Within PET-OMat-S (machine-learned potential), C₄SiSn₃ in P-43m, cubic is found to have a Voigt–Reuss–Hill shear modulus of 100.4 GPa, a modulus of elasticity (Hill average) of 243.8 GPa, a c11 of 235.5 GPa, a c12 of 95.72 GPa, a c44 of 127.9 GPa and a highest Γ-point phonon frequency of the simulation cell of 660.7 cm-1.

Within DFT (LDA), a 2D sheet of β-indium monoselenide (layer count 3) is found to have an ionization energy of 5.66 eV.

Within DFT (r2SCAN), P substituting for N (next to 2 Hf and 4 Zr) in HfZr3N4 in Cmmm (12.5% P) is found to have a lattice parameter along the a axis of 6.619 Å, a unit cell dimension b of 9.345 Å, a cell length c of 3.300 Å, an average of the 6 shortest interatomic distances from the doping site of 2.481 Å and a volumetric strain based on volume per atom of 6.945 %.

the AgCdLi₂(110) surface in F-43m, cubic (11.4 Å slab) was studied in r2SCAN+D3(BJ) (remark: doubtful: it includes the strain energy of another functional's geometry), where its γ_surf equals 1.00 J/m^2.

Within rVV10, the V_Se (q = 0) defect (next to 3 Nb) in NbSe₄W in P-6m2, hexagonal (vs. pure elements, 24 atoms/cell) is found to have an E_f of 2.21 eV.

Within DFT (LDA), the wurtzite cadmium oxide(11-20) surface (7.3 Å slab) (remark: doubtful: it includes the strain energy of another functional's geometry) is found to have a γ_surf of 1.17 J/m^2. As measured, CdO (Fm-3m) has a mean surface energy of 0.5 J/m² (rough surface enthalpy from heat of dissolution of powder, heat of solution calorimetry).

The F_O defect (site 1 of 4) in Mg₄O₈SiTi in P3m1, trigonal (doped with 4.17% fluorine) was studied in DFT-PBEsol, where its lattice parameter along the a axis equals 5.973 Å, its cell length c equals 4.957 Å, its average of the 4 shortest interatomic distances from the doping site equals 2.013 Å and its volumetric strain based on volume per atom equals 0.501 %.

GeSiSn₂ in R3m, rhombohedral was studied in PBE+D3 (remark: doubtful), where its c44 equals 29.70 GPa, its VRH Poisson's ratio equals 0.224, its empirically predicted hardness H_V equals 5.006 GPa, its polycrystalline longitudinal sound velocity equals 4.381 km s⁻¹, its v_t (polycrystal) equals 2.612 km s⁻¹ and its Debye temperature from elastic constants equals 280.6 K.

Within DFT-PBE, the GeNi₂Si(010) surface in Pmn2₁, orthorhombic (10.8 Å slab) is found to have a mean nearest-neighbour distance of 2.330 Å, a distance between the top and bottom atomic planes of the slab of 9.971 Å and a minimum interatomic distance of 2.267 Å.

Rh₃W in P6₃/mmc, hexagonal was studied in DFT-PBE, where its density of states within about 0.2 eV of the Fermi energy equals 0.787 states/eV per atom.

Within DFT-PBEsol, CrB-type zirconium monosilicide is found to have a ΔH_f of -1.03 eV atom⁻¹. Experiment gives ZrSi (phase not stated) a formation enthalpy of -35.4 kcal/mol (298 K).

The Ta_W defect in D019 Ir₃W in P6₃/mmc, hexagonal (1 out of 6) was studied in DFT (r2SCAN), where its density of states within about 0.4 eV of the Fermi energy equals 0.507 states/eV per atom.